Simulation summary

With LDA, we obtain for NiPtHf2Ge2 [R3m, no. 160] an average electron effective mass of 0.74 mₑ.